Compound; System; Theory; Result
an isolated pair of neutral Mg and Ba atoms; lowest electronic state found; scalar-relativistic r2SCAN; "energy gap between the two lowest electronic configurations found at 0.5 Å 0.39 eV; energy gap between the two lowest electronic configurations found at 0.6 Å 0.78 eV; energy gap between the two lowest electronic configurations found at 0.7 Å 0.07 eV; energy gap between the two lowest electronic configurations found at 0.8 Å 0.12 eV; energy gap between the two lowest electronic configurations found at 0.9 Å 0.15 eV; energy gap between the two lowest electronic configurations found at 1 Å 0.12 eV"
isolated neutral Ne–Ta atom pair; lowest of the calculated electronic states; scalar-relativistic r2SCAN; "energy gap between the two lowest electronic configurations found at 2.8 Å 0.10 eV; energy gap between the two lowest electronic configurations found at 3 Å 0.06 eV"